Computed values

| compound | symmetry | theory | formation energy [eV per atom] |
|---|---|---|---|
| LiMnP₂O₇ | No. 5 | r2SCAN+U | -2.44 |
| InGeAsSe | No. 164 | r2SCAN+rVV10 | -0.31 |
| LiCaP | No. 194 | r2SCAN | -1.17 |
| Ca₄TiSn₃O₁₂ | No. 146 | HSE06 | -2.52 |
| jacutingaite HgPt₂Se₃ | - | HSE06+D3 | -0.44 |
| GdLu₃O₆ | No. 146 | PBE | -3.46 |
| YAuH₂ | No. 187 | PBE | -0.30 |
| BaMnCrF7 | Imma | PBE | -2.90 |
| YScSnI₂ | No. 10 | r2SCAN | -1.20 |
| W4Be2C5 | R-3m | r2SCAN | -0.17 |
| SrCu₂Sb₂ | No. 129 | r2SCAN+rVV10 | -0.51 |
| Lu3Pd3Tl2Ga | Amm2 | r2SCAN | -0.75 |